- SnZrHfO5 (P21/c, #14): r²SCAN+rVV10 density 7.49 g/cm³, energy above competing phases 26 meV/atom, cohesive energy 7.01 eV/atom